{"compound": "Be2F3I", "space_group": "#8", "system": "under uniaxial strain of +1.5% in the [010] direction, other dimensions fixed", "method": "HSE06+D3", "calculated energy band gap [eV]": 6.0}
{"compound": "C8H26Al2N4", "space_group": "#2", "system": "3 GPa", "method": "GW (G₀W₀@r2SCAN)", "calculated energy band gap [eV]": 6.2}
{"compound": "Fe11Si", "space_group": "Cmmm", "system": "spins ferromagnetic", "method": "OFR2", "calculated energy band gap [eV]": 0.0}
{"compound": "Pt", "system": "under uniaxial strain of -1.2% in the [001] direction", "method": "DFT-PBEsol", "calculated energy band gap [eV]": 0.0, "experimental value": "unstrained Pt (Fm-3m): band gap = 0 eV (a metal, no gap)"}
{"compound": "SbSO", "space_group": "#139", "system": "with the lattice vectors of SbSeO", "method": "DFT-PBEsol", "remark": "doubtful: the gap is so narrow that the bands may be crossed or inverted", "calculated energy band gap [eV]": 0.1}
{"compound": "IrPtNi2Al4", "space_group": "I4mm", "method": "r2SCAN-L", "calculated energy band gap [eV]": 0.0}
{"compound": "Sr5Ge3O8", "space_group": "#107", "method": "DFT-r2SCAN", "calculated energy band gap [eV]": 1.8}
{"compound": "Re3Si", "space_group": "#225", "method": "LDA (VWN)", "calculated energy band gap [eV]": 0.0}
{"compound": "ZnGeP2", "space_group": "Fdd2", "method": "DFT-HSE06", "calculated energy band gap [eV]": 2.0, "experimental value": "ZnGeP2 (I-42d): band gap = 2.1 eV (single crystal, 300 K)"}
{"compound": "Na2SnF6", "space_group": "P-31m", "method": "DFT-HSE06", "calculated energy band gap [eV]": 7.5}
{"compound": "CuCaSr4", "space_group": "#123", "method": "HSEsol", "calculated energy band gap [eV]": 0.0}
{"compound": "Bi2TaHf3As2", "space_group": "#156", "method": "DFT-HSE06", "calculated energy band gap [eV]": 0.0}